{"formula": "unpassivated, adsorbate-free Si(001) surface, 2×1", "case": "reaction NH3(g) → NH2* + H* (dissociative adsorption) at the two atoms of one dimer (bare Si and bare Si), 2.36 nm² surface cell", "xc": "RPBE//r2SCAN+rVV10", "remark": "r2SCAN+rVV10 missed its lab check on barriers", "Ea from the adsorbed state [eV]": 0.98, "ETS relative to separated reactants [eV]": -0.11, "backward reaction barrier [eV]": 1.60}
{"formula": "α-cristobalite SiO2(101) surface with 4.9 single silanols/nm²", "case": "etch step (*O)3Zr(OH) + HCl(g) → (*O)3ZrCl + H2O(g) (HCl replacing OH; Zr in place of the reacting Si atom), 1.63 nm² surface cell", "xc": "r2SCAN+rVV10", "remark": "this method missed its lab check on barriers; a higher saddle may lie on the way; the saddle covers only a later part of the step; the saddle may be that of another motion", "forward barrier from the starting geometry of the path [eV]": 0.36, "TS energy relative to isolated reactants [eV]": -0.92, "effective activation energy Ea,eff (largest rise from any state to any subsequent state, desorption included) [eV]": 0.89}